First-principles data

Formula; Symmetry; Method; Result
Y4RuSe2; Cmcm, No. 63; r2SCAN+rVV10; "plasma frequency 1.74 eV; rms Fermi velocity 2.22 ×10⁵ m/s; resistivity times mean free path 40.6 ×10⁻¹⁶ Ω m²; lowest plasma frequency 1.24 eV; highest plasma frequency 2.39 eV; resistivity times mean free path along best axis 22.8 ×10⁻¹⁶ Ω m²"
VMo3Cr4; Pmmm; r2SCAN; "plasma frequency 5.80 eV; rms Fermi velocity 6.54 ×10⁵ m/s; resistivity times mean free path 10.2 ×10⁻¹⁶ Ω m²; lowest plasma frequency 5.48 eV; highest plasma frequency 6.02 eV; resistivity times mean free path along best axis 9.46 ×10⁻¹⁶ Ω m²"
TaNi2Se6; C2/m, No. 12; r2SCAN+rVV10; "plasma frequency 2.05 eV; rms Fermi velocity 3.09 ×10⁵ m/s; resistivity times mean free path 42.8 ×10⁻¹⁶ Ω m²; lowest plasma frequency 1.27 eV; highest plasma frequency 2.92 eV; resistivity times mean free path along best axis 25.6 ×10⁻¹⁶ Ω m²"
Np2Co2In; P4/mbm, No. 127; r2SCAN; "plasma frequency 2.77 eV; rms Fermi velocity 2.34 ×10⁵ m/s; resistivity times mean free path 18.6 ×10⁻¹⁶ Ω m²; lowest plasma frequency 2.65 eV; highest plasma frequency 3.01 eV; resistivity times mean free path along best axis 17.8 ×10⁻¹⁶ Ω m²"
Mn2CrAl; Fm-3m; r2SCAN; "plasma frequency 4.02 eV; rms Fermi velocity 3.52 ×10⁵ m/s; resistivity times mean free path 12.3 ×10⁻¹⁶ Ω m²; spin polarisation of current 53 %"
DyMn2; Cmcm, No. 63; r2SCAN; "plasma frequency 2.34 eV; rms Fermi velocity 2.26 ×10⁵ m/s; resistivity times mean free path 21.7 ×10⁻¹⁶ Ω m²; lowest plasma frequency 1.82 eV; highest plasma frequency 3.00 eV; resistivity times mean free path along best axis 13.9 ×10⁻¹⁶ Ω m²"
Y6Ag5Bi; Immm, No. 71; r2SCAN; "plasma frequency 2.60 eV; rms Fermi velocity 3.01 ×10⁵ m/s; resistivity times mean free path 23.7 ×10⁻¹⁶ Ω m²; lowest plasma frequency 2.42 eV; highest plasma frequency 2.82 eV; resistivity times mean free path along best axis 21.6 ×10⁻¹⁶ Ω m²"
Zr3AgC; Cmcm; r2SCAN; "plasma frequency 2.81 eV; rms Fermi velocity 3.03 ×10⁵ m/s; resistivity times mean free path 20.1 ×10⁻¹⁶ Ω m²; lowest plasma frequency 2.58 eV; highest plasma frequency 3.19 eV; resistivity times mean free path along best axis 16.7 ×10⁻¹⁶ Ω m²"